Ag4Ga2Al (P-1) by r2SCAN meta-GGA → V/N 16.8 Å3/atom
AuNp(PO4)2 (P-1) by r2SCAN meta-GGA → CB effective mass me* at 12° from the a* direction 6.2 m0, electron effective mass me* (10° off the b-axis) 11 m0